Simulation summary

formula  symmetry  system  functional  remark  substitution energy [eV]
InGa3N2As2  R3m  P substituting for N (next to 3 Ga and 1 In), 1 in 8  LDA  doubtful: it includes the strain energy of another functional's geometry  -0.43
Ga4NP2As  P-4m2  Sn substituting for P, 1 in 8  vdW-DF-cx  doubtful: it includes the strain energy of another functional's geometry  1.96
cubic intermetallic Co<sub>3</sub>Al  Fm-3m, #225  Fe-for-Co substitution (next to 4 Al and 4 Co), substituted fraction x = 1/24  r2SCAN+rVV10  -  0.13
Ag4CdGe2S7  Cc  Bi substituting for Ge (site 1 of 2), 1 in 4  HSE  doubtful: it includes the strain energy of another functional's geometry  1.86
hexagonal YRh<sub>3</sub>B<sub>2</sub> (yttrium rhodium boride)  P6/mmm, #191  N-for-B substitution, substituted fraction x = 1/12  PET-OMat-S (machine-learned potential)  -  2.52
ceria (CeO2)  Fm-3m  Pr substituting for Ce, 1 in 16  BEEF-vdW  -  1.02
La8PtAs3Te4  R-3m  Br substituting for Te (site 1 of 2), 1 in 8  BEEF-vdW  doubtful: it includes the strain energy of another functional's geometry  0.09
AgSn2Bi  P21/m  Sb substituting for Sn, 1 in 12  r²SCAN  -  0.00